Calculated properties

Formula  Symmetry  Theory  Softest optical mode frequency at q = 0 (negative if unstable) [cm⁻¹]
tetragonal AgLaN  P4/nmm  HSE06  75.39